Calculated properties

[r²SCAN] perovskite SrVO3: reflectance difference between polarizations at 633 nm = 0 points, imaginary part of the interband dielectric function averaged over 800–2500 nm = 0.1, volume-normalized absorption cross-section of a small spherical particle in water, averaged over λ = 700–1350 nm = 21.7 μm² per μm³, volume-normalized absorption cross-section of a small spherical particle in water, averaged over λ = 400–700 nm = 3.0 μm² per μm³